Computed values

According to r²SCAN, MgTaOs2 (Fm-3m, no. 225) has a density of 15.89 g/cm³, an energy above competing phases of 82 meV/atom, a cohesive energy of 6.71 eV/atom and a states at Fermi level of 0.75 per eV per atom.
According to PBEsol+DMFT at 600 K with a fixed double counting, ZrTa2C3 (Immm, no. 71) has a magnetic ions' share of the states at the poorer edge of the gap by DMFT, taken as 0 if there is no gap or a wide band sets it of 0.00 %.
According to r²SCAN, FeNiP (P-62m, no. 189) has a net magnetic moment of 0.00 μB per atom.
At the G₀W₀@HSE06 level, YSb3Te6 (R3m) shows a least direct gap by G0W0 from HSE06 of 0.94 eV and an excess of the least direct gap over the band gap by G0W0 from HSE06 of 0.00 eV.
According to r²SCAN, Hf2S3 (C2/m, no. 12) has a shear modulus of 55 GPa and a Young's modulus of 137 GPa.
According to r²SCAN, Pd4InSi (Pmc21, no. 26) has a shear modulus of 40 GPa and a Young's modulus of 108 GPa.
At the r²SCAN+U+rVV10 level, Cu2NiTeO6 (Ibca, no. 73) shows a volume of 10.8 Å³ per atom.
According to r²SCAN, Co3Al2Ge2 (Immm, no. 71) has a largest atomic moment of 0.74 μB, a magnetisation of 0.17 T, a size of the spin polarisation at Fermi level of 8 % and a lead of parallel spins over the best other order of 12 meV per magnetic atom.
According to r²SCAN+rVV10, rock-salt barium monoselenide has a net magnetic moment of 0.00 μB per atom.
According to r²SCAN, Rb2HgSnTe4 (I-42m, no. 121) has a formation energy of -0.71 eV per atom.
According to r²SCAN, Fe3Ir2 (I4/mmm) has a bulk modulus of 230 GPa.
According to r²SCAN, FeCo2B (101) (Pnma, no. 62) has a work function of 4.34 eV.
According to HSE06, ordered BeSiAs1.5P0.5 (C2, no. 5) has a theoretical least direct gap of 1.67 eV.
At the r²SCAN+rVV10 level, Bi3SbS6 (P21/m, no. 11) shows a bulk modulus of 34 GPa.
At the r²SCAN+rVV10 level, C4N4S3 (Pbcn) shows a shear modulus of 8 GPa and a Young's modulus of 21 GPa.
According to r²SCAN, SrWN3 (P1, no. 1) has a density of 7.25 g/cm³, an energy above competing phases of 51 meV/atom and a cohesive energy of 5.65 eV/atom.
At the PBEsol against the same mixture relaxed again level, CuBeGaSe3 (Cm, no. 8) (compare: mixture) shows an energy in PBEsol above the mixture of its competing phases of 26 meV per atom.
According to r²SCAN, K3Au7 (Cmmm) (no spin) has a volume of 26.6 Å³ per atom.
At the r²SCAN level, Hf2Co (I4/mcm, no. 140) shows a volume of 17.9 Å³ per atom.
At the r²SCAN+rVV10 level, Cd2ZnSe3 (110) (Cmc21, no. 36) shows a surface energy of 0.45 J/m².
At the HSE06 level, 2H-CuScO2 (P63/mmc) shows a theoretical band gap of 3.67 eV. Experiment gives CuScO2 (phase not stated) a band gap of 3.5 eV.
According to r²SCAN, Sr2Fe4GeP3 (P4mm, no. 99) has a volume of 18.2 Å³ per atom.
According to r²SCAN+rVV10, Gd2SCl4 (C2/c, no. 15) (remark: the magnetic order is undecided) has a largest atomic moment of 6.97 μB, a magnetisation of 0.00 T and a lead of parallel spins over the best other order of -1 meV per magnetic atom.
At the r²SCAN+rVV10 level, the (010) surface of K2Sn2S5 (C2/c) shows a surface energy of 0.32 J/m².